crystal & space group & case & functional & remark & result \\
\hline
hexagonal Sr$_3$RhN$_3$ & P6$_3$/m, hexagonal & Ga$_\text{Rh}$, 1 in 4 & v2-sregTM & - & near-Fermi-level density of states (DOS, window half-width ≈ 0.4 eV) 0.579 states/eV per atom \\
Ti2IrSi2 & P4/mbm & Co substituting for Ir, 1 in 8 & HISS & - & near-Fermi-level density of states (DOS, window half-width ≈ 0.4 eV) 0.263 states/eV per atom \\
orthorhombic Mn$_8$FeCoPt$_6$ & Fmmm, orthorhombic & - & PBEsol & not the ground state & near-Fermi-level density of states (DOS, window half-width ≈ 0.4 eV) 0.743 states/eV per atom; spin polarization near E$_F$ 27.90 %; largest atomic spin magnetic moment 3.634 Bohr magnetons; mixing energy relative to Mn$_4$FePt$_3$ and Mn$_4$CoPt$_3$ in the Pmmm structure 1.079 meV atom⁻¹ \\
tetragonal ordered FeGe$_{0.5}$Si$_{0.5}$ & P4/mmm, tetragonal & Al$_\text{Si}$, 1 in 8 & PBEsol & doubtful: the average over energy may be far from the value at the Fermi level itself, and can even change the other way & near-Fermi-level density of states (DOS, window half-width ≈ 0.4 eV) 0.376 states/eV per atom \\
tetragonal La$_2$Ga$_2$Sn & P4/mbm, tetragonal & Zn$_\text{Ga}$, 1 in 12 & r²SCAN & - & near-Fermi-level density of states (DOS, window half-width ≈ 0.4 eV) 0.557 states/eV per atom \\
Ti6ZnGa & P4/mmm & - & PBEsol & - & near-Fermi-level density of states (DOS, window half-width ≈ 0.4 eV) 1.101 states/eV per atom \\
YMn4Si2 & Cmmm & neutral Mn-on-Si antisite, 28-atom cell & r²SCAN & - & near-Fermi-level density of states (DOS, window half-width ≈ 0.4 eV) 0.702 states/eV per atom \\
tetragonal BaMg$_8$Al$_4$ & I4/mmm, tetragonal & Ba$_\text{i}$[0], 52-atom cell & r2SCAN+D3(BJ)+SOC & - & near-Fermi-level density of states (DOS, window half-width ≈ 0.4 eV) 0.393 states/eV per atom \\
tetragonal TiTaIr$_2$Co$_4$ & P4mm, tetragonal & - & SCAN+rVV10 & - & near-Fermi-level density of states (DOS, window half-width ≈ 0.4 eV) 0.788 states/eV per atom \\
rhombohedral K$_8$Na$_3$Tl$_{13}$ & R-3m, rhombohedral & V$_\text{K}$[0] (16-fold site), 24-atom cell & r²SCAN & doubtful: the average over energy may be far from the value at the Fermi level itself, and can even change the other way & near-Fermi-level density of states (DOS, window half-width ≈ 0.4 eV) 0.488 states/eV per atom \\
orthorhombic FeAg$_5$PdCu$_2$ & Fmm2, orthorhombic & - & PBEsol & - & near-Fermi-level density of states (DOS, window half-width ≈ 0.4 eV) 0.629 states/eV per atom; spin polarization near E$_F$ -57.77 %; largest atomic spin magnetic moment 3.000 Bohr magnetons; mixing energy relative to FePd$_6$Cu$_2$ and FeAg$_6$Cu$_2$ in the Fmmm structure -19.97 meV atom⁻¹ \\
orthorhombic Sc$_4$S$_3$ & Cmmm, orthorhombic & Br$_\text{S}$ (site 1 of 2), 1 in 12 & PBEsol & - & near-Fermi-level density of states (DOS, window half-width ≈ 0.4 eV) 0.574 states/eV per atom \\
ScNi4Zn & F-43m & - & PBEsol & - & near-Fermi-level density of states (DOS, window half-width ≈ 0.4 eV) 0.762 states/eV per atom \\
TiMo3S4Se4 & P3m1 & P substituting for S (site 1 of 4), 1 in 16 & LDA & - & near-Fermi-level density of states (DOS, window half-width ≈ 0.4 eV) 0.211 states/eV per atom \\
tetragonal ordered Hf$_{4.5}$Ti$_{0.5}$In & P4/mmm, tetragonal & - & MS-PBEl & - & near-Fermi-level density of states (DOS, window half-width ≈ 0.4 eV) 1.026 states/eV per atom \\
cubic Ca$_6$VO$_8$ & Fm-3m, cubic & - & BLYP & - & near-Fermi-level density of states (DOS, window half-width ≈ 0.4 eV) 0.270 states/eV per atom; spin polarization near E$_F$ 99.66 %; largest atomic spin magnetic moment 0.940 Bohr magnetons \\